DFT results

| crystal | system | method | remark | result |
|---|---|---|---|---|
| pristine Ir(111) | ordered monolayer of the phosphonic acid C11H25O3P (R-PO(OH)2 → RPO3H* + ½ H2, R = undecyl), molecular coverage 5.24 nm⁻², 1 per periodic cell | optB88-vdW on rev-vdW-DF2 geometries | this kind of calculation missed its lab check; such changes were mostly too negative; noisy by about 0.05 eV | change in work function on coating -2.60 eV |
| pristine Al(111) | ordered monolayer of the amine C12H27N (R-NH2 → RNH2*, R = dodecyl), molecular coverage 3.63 nm⁻², 1 per periodic cell | BEEF-vdW on rev-vdW-DF2 geometries | this kind of calculation missed its lab check; such changes were mostly too negative; a thicker slab binds a little more weakly | change in work function on coating -2.41 eV |
| bare WC(0001), ending in W | ordered monolayer of the amine C4H11N (R-NH2 → RNH2*, R = butyl), molecular coverage 3.9 nm⁻², 2 per periodic cell | BEEF-vdW on rev-vdW-DF2 geometries | this kind of calculation missed its lab check; such changes were mostly too negative | change in work function on coating -2.50 eV |
| clean tetragonal W2N(001) with the β-Mo2N structure | ordered monolayer of the carboxylic acid C5H10O2 (R-COOH → RCOO* + ½ H2, R = butyl), molecular coverage 5.46 nm⁻², 1 per periodic cell | r2SCAN+rVV10 on rev-vdW-DF2 geometries | this kind of calculation missed its lab check; such changes were mostly too negative | change in work function on coating -1.52 eV |
| pristine Ni(111) | ordered monolayer of the amine C4H11N (R-NH2 → RNH2*, R = butyl), molecular coverage 5.5 nm⁻², 2 per periodic cell | BEEF-vdW on rev-vdW-DF2 geometries | this kind of calculation missed its lab check; such changes were mostly too negative | change in work function on coating -3.29 eV |
| bare hexagonal La2O3(0001) | ordered monolayer of the thiol C18H38S (R-SH → RS* + H*, R = octadecyl, H* on a surface anion), molecular coverage 4.99 nm⁻², 2 per periodic cell | BEEF-vdW on rev-vdW-DF2 geometries | this kind of calculation missed its lab check; such changes were mostly too negative; includes a rearrangement of the surface | change in work function on coating (the step in the vacuum level, with no band bending) 0.05 eV |
| clean β-Ga2O3(010) | ordered monolayer of C6H6O (R-OH → RO* + H*, R = phenyl, H* on a surface anion), molecular coverage 1.46 nm⁻², 1 per periodic cell | BEEF-vdW on rev-vdW-DF2 geometries | this kind of calculation missed its lab check; such changes were mostly too negative; includes a rearrangement of the surface | change in work function on coating (the step in the vacuum level, with no band bending) -0.13 eV |
| wurtzite ZnO, clean (10-10) surface | ordered monolayer of the carboxylic acid C13H10O2 (R-COOH → RCOO* + H*, R = biphenyl-4-yl, H* on a surface anion), molecular coverage 2.39 nm⁻², 2 per periodic cell | rev-vdW-DF2 | this kind of calculation missed its lab check; such changes were mostly too negative | change in work function on coating (the step in the vacuum level, with no band bending) -0.89 eV |